Crystal & Symmetry & Method & Result \\
\hline
C$_{13}$H$_{20}$O$_6$S & P-1, No. 2 & r²SCAN+rVV10 & electron mass (at 18° from [110]) 16 m_e; electron mass (at 8° from c) 33 m_e \\
LiPt4CdP & P4/mmm & r²SCAN & nearest neighbours (Pt–P) 2.43 Å; nearest neighbours (Li–Cd) 2.77 Å \\